According to LDA+U, CoRhF6 (R-3) has a density of states within about 0.2 eV of the Fermi level of 0.772 states/eV per atom, a spin polarisation near the Fermi level of -70.16 % and a largest spin moment on one atom of 2.872 μB.
At the rev-vdW-DF2 level, TaW2S4Se2 (P3m1) shows a density of states within about 0.2 eV of the Fermi level of 0.327 states/eV per atom.
According to rSCAN, W3Pt (Pm-3n) ((001) plane strained biaxially by +2%) has a density of states within about 0.2 eV of the Fermi level of 0.907 states/eV per atom.
At the r2SCAN meta-GGA level, In3Se2S (Immm) (at the lattice parameters of Sc3Se2S) shows a density of states within about 0.2 eV of the Fermi level of 0.362 states/eV per atom.
At the HSE06 hybrid DFT level, HfAg (P4/nmm) shows a density of states within about 0.2 eV of the Fermi level of 0.420 states/eV per atom and a mean Fermi velocity of 5.742 10⁵ m/s.
At the HSE06 hybrid DFT level, LaPd3B (Pm-3m) shows a density of states within about 0.2 eV of the Fermi level of 0.667 states/eV per atom.
According to GAM, Ba2CuO2Cl2 (I4/mmm) (on the lattice of Sr2CuO2Cl2) has a density of states within about 0.2 eV of the Fermi level of 0.122 states/eV per atom.
At the r2SCAN meta-GGA level, VCuZn2 (P4/mmm) (remark: not the ground state) shows a density of states within about 0.2 eV of the Fermi level of 0.362 states/eV per atom, a mean Fermi velocity of 5.008 10⁵ m/s, a spin polarisation near the Fermi level of -67.50 % and a largest spin moment on one atom of 1.813 μB.
According to r²SCAN+SOC, SrCuZnGe2 (I-4m2) has a density of states within about 0.2 eV of the Fermi level of 0.216 states/eV per atom.
At the HSE06 hybrid DFT level, HfRh4In2Si (P4/mmm) ((001) plane strained biaxially by -1%) shows a density of states within about 0.2 eV of the Fermi level of 0.322 states/eV per atom, an energy relative to the unstrained cell of 2.680 meV/atom and a mean in-plane stress, positive in tension of -2.928 GPa.
At the LDA+SOC level, antiperovskite Sc3InN (Pm-3m) shows a density of states within about 0.2 eV of the Fermi level of 0.477 states/eV per atom.
According to OFR2, Ti6CdSn (Pmm2) (at the lattice parameters of Ti6InSn) has a density of states within about 0.2 eV of the Fermi level of 0.919 states/eV per atom.